PET-OMat-S (machine-learned potential) gives As<sub>Bi</sub> in Pd<sub>3</sub>Bi<sub>3</sub>Sb (R-3, No. 148) (substituted fraction x = 1/12) a substitution energy E<sub>sub</sub> of 0.23 eV.

LDA+U gives neutral Ti<sub>Pb</sub> (site 1 of 3) in Pb<sub>3</sub>Hf<sub>2</sub>TiO<sub>9</sub> (P3m1, No. 156) (calculated in a cell of 30 atoms) a net μ<sub>spin</sub> per cell of 2 μB and a maximum local spin moment of 1.140 μB.

HLE17 gives the (001) surface of Ca3InGa (Cmcm) (7.9 Å film) a vacuum work function of 3.44 eV.

PBEsol+DMFT predicts that CaCoPdGe<sub>2</sub> (I-4m2, No. 119) has a long-time d-shell moment in the paramagnet (maximum over sites) of 0.474 μB and a largest instantaneous d-electron local moment of 1.473 μB.